Task: estimate the r²SCAN+SOC result for WTi2C3 (Cm) (lattice fixed to that of WMo2C3).
Answer: density of states within about 0.2 eV of the Fermi level 0.513 states/eV per atom

Task: estimate the mBEEF result for SrCaAg2Au2Si4 (C222) (lattice fixed to that of SrCaAg2Cu2Si4).
Answer: density of states within about 0.2 eV of the Fermi level 0.250 states/eV per atom

Q: What does OFR2 give for CaTiPt2Sn (I-4m2) (lattice fixed to that of CaTiPt2Al)?
A: The density of states within about 0.2 eV of the Fermi level is 0.667 states/eV per atom.

Task: estimate the BEEF-vdW result for V2SSeTe2 (P3m1).
Answer: density of states within about 0.2 eV of the Fermi level 0.853 states/eV per atom, spin polarisation near the Fermi level 72.82 % and largest spin moment on one atom 1.304 μB

Task: estimate the GGA-PBEsol result for Zr3MoCu2 (P4/mmm).
Answer: density of states within about 0.2 eV of the Fermi level 1.097 states/eV per atom, shear modulus (Hill average) 36.86 GPa, Young's modulus (Hill average) 101.4 GPa, elastic constant C11 186.7 GPa, elastic constant C12 122.3 GPa and elastic constant C13 111.5 GPa

Task: estimate the HSE06 hybrid DFT result for SnGeC6 (P3m1).
Answer: density of states within about 0.2 eV of the Fermi level 0.063 states/eV per atom, shear modulus (Hill average) 136.7 GPa, Young's modulus (Hill average) 340.4 GPa, elastic constant C11 373.1 GPa, elastic constant C12 143.9 GPa and elastic constant C13 87.17 GPa

Q: What does r2SCAN meta-GGA give for Ti4MoCu3 (P4/mmm)?
A: The density of states within about 0.2 eV of the Fermi level is 0.746 states/eV per atom, the spin polarisation near the Fermi level is -2.16 % and the largest spin moment on one atom is 0.712 μB.

Q: What does HSE06 hybrid DFT give for Fe5Si (Cmmm)?
A: The density of states within about 0.2 eV of the Fermi level is 0.273 states/eV per atom, the spin polarisation near the Fermi level is -12.87 % and the largest spin moment on one atom is 3.085 μB.

Task: estimate the SCAN result for Hf2RhAl3 (R-3m).
Answer: density of states within about 0.2 eV of the Fermi level 0.695 states/eV per atom

Q: What does HISS give for Mg5PdAl (P4/mmm) (lattice fixed to that of Mg5PdIn)?
A: The density of states within about 0.2 eV of the Fermi level is 0.295 states/eV per atom.

Task: estimate the r2SCAN meta-GGA result for LaYIr4 (F-43m) (remark: doubtful: the average over energy may be far from the value at the Fermi level itself, and can even change the other way).
Answer: density of states within about 0.2 eV of the Fermi level 0.577 states/eV per atom

Q: What does SOGGA give for AuSn2 (R-3m)?
A: The density of states within about 0.2 eV of the Fermi level is 0.495 states/eV per atom and the mean Fermi velocity is 9.588 10⁵ m/s.